DFT results

Within r2SCAN molecular dynamics, the recoil ejection of AlCl2 from the surface of surface obtained by adding 6.3 Cl atoms per nm² to bare Al(100) (kick along the outward normal to the group AlCl2 as a whole, which has 2 Al-Cl bonds to the surface and whose Al lies 1.81 Å below the highest atom, 1.27 nm² cell at 0 K, one trajectory after a recoil of 2.807 eV, the departing fragment being the kicked atoms with any ligands that hung on them, less any that have broken away) is found to have a rise of the departing fragment (at 23.28 fs) of 0.52 Å, a rise of the departing fragment (at 50.49 fs) of 1.00 Å, a rise of the departing fragment (at 97.24 fs) of 1.52 Å, a rise of the departing fragment (at 186.84 fs) of 2.01 Å and a rise of the departing fragment (at 330.98 fs) of 2.50 Å.

The recoil ejection of Hf from the surface of Cl-substituted a-HfO2 that started with 6.7 OH per nm², with 1.7 Cl per nm² replacing OH (kick along the outward normal to the Hf atom, which has 6 Hf-O and 1 Hf-Cl bonds to the surface and lies 3.57 Å below the highest atom, 1.19 nm² cell at 0 K, one trajectory after a recoil of 12.68 eV, the departing fragment being the kicked atoms with any ligands that hung on them, less any that have broken away) was studied in r2SCAN molecular dynamics (remark: may be off, as the trajectory didn't conserve energy well; a learned potential made the glass), where its rise of the departing fragment (at 14.8 fs) equals 0.53 Å, its rise of the departing fragment (at 31.3 fs) equals 1.01 Å, its rise of the departing fragment (at 53.8 fs) equals 1.50 Å, its rise of the departing fragment (at 89.8 fs) equals 2.01 Å, its rise of the departing fragment (at 151.3 fs) equals 2.50 Å and its rise of the departing fragment (at 238.3 fs) equals 3.00 Å.

Within r2SCAN molecular dynamics, the recoil ejection of ZnCl from the surface of (10-10) surface of wurtzite ZnO, originally clean, then Cl-substituted (O replaced by 2 Cl, 4.5 per nm²) (kick along the outward normal to the group ZnCl as a whole with ligands that it shared with its neighbours, which has 1 Zn-O, 2 Zn-Cl and 1 Cl-Zn bonds to the surface and whose Zn lies 1.23 Å below the highest atom, 1.34 nm² cell at 0 K, one trajectory after a recoil of 9.182 eV, the departing fragment being the kicked atoms with any ligands that hung on them, less any that have broken away) (remark: may be off, as the trajectory didn't conserve energy well) is found to have a rise of the departing fragment (at 108.59 fs) of 3.55 Å, a rise of the departing fragment (at 135.1 fs) of 4.01 Å, a rise of the departing fragment (at 186.58 fs) of 4.52 Å, a rise of the departing fragment (at 240.42 fs) of 5.03 Å and a rise of the departing fragment (at 303.41 fs) of 5.51 Å.

The recoil ejection of SiF(OH) from the surface of α-cristobalite SiO2(101) bearing 4.9 F per nm², subsequently dosed with 0.6 HF per nm² (kick along the outward normal to the group SiF(OH) as a whole, which has 2 Si-O bonds to the surface and whose Si lies 1.47 Å below the highest atom, 1.63 nm² cell at 0 K, one trajectory after a recoil of 17.18 eV, the departing fragment being the kicked atoms with any ligands that hung on them, less any that have broken away) was studied in r2SCAN molecular dynamics, where its rise of the departing fragment (at 7.5 fs) equals 0.52 Å, its rise of the departing fragment (at 16.77 fs) equals 1.07 Å, its rise of the departing fragment (at 26.88 fs) equals 1.54 Å, its rise of the departing fragment (at 44.05 fs) equals 2.01 Å and its rise of the departing fragment (at 74.57 fs) equals 2.50 Å.